compound & space group & system & functional & remark & change in the relaxed work of separation per Se atom (its segregation energy from the crystal to the new surface, negative if it embrittles) [eV] & relative change in the relaxed work of separation (from the pure crystal's) [%] \\
\hline
Cu & Fm-3m & brittle cleavage along a (111) sheet of Se solutes occupying Cu lattice sites, 1 Se per 4 primitive in-plane unit cells (planar density 4.52 × 10¹⁴ cm⁻²), electrically neutral cell, fracture plane between layers initially 2.06 Å apart & DFT (r2SCAN) & this method missed its lab check & -1.94 & -44.8 \\